{"compound": "hydroxylated α-cristobalite SiO₂(101) with 4.9 single silanols per nm²", "system": "reaction O-Mn(C5H5)* + H2O → O-Mn(OH)* + CpH (co-reactant's ligand exchange; following O-H* + MnCp2 → O-Mn(C5H5)* + CpH; the grafted Mn is bonded to one O and one OH of the surface), in-plane supercell area 1.63 nm²", "method": "r2SCAN+rVV10", "remark": "the reference surface isn't in its lowest form; the reference surface relaxed to a lower form", "ΔZPE‡ (transition state minus adsorbed state) [eV]": -0.16, "ΔZPE of the transition state relative to the separated reactants [eV]": -0.03, "ZPE shift of the initial-state adsorption energy (before reaction) [eV]": 0.12, "change in the reaction energy on including ZPE, for separated reactants going to separated products [eV]": 0.03}